At the r2SCAN + T-matrix and Boltzmann transport level, Al on the Zn site (AlZn) in zinc indium gallium oxide (ZnInGaO₄) [R3m, #160] (ordered structure, charge state +1, phonon-carrier scattering neglected, defect concentration 1×10²⁰ cm⁻³, directionally averaged) (remark: this method missed its lab check on dopants that give free carriers; the real, disordered material conducts heat much less well) shows a lattice thermal conductivity κ_L at 300 K in the mass-only approximation for defect scattering of 23.7 W/(m K).